DFT results

compound; symmetry; method; formation energy from the elements [eV/atom]
Li₂SrS₂; Pnma, no. 62; HSE06+D3; -1.88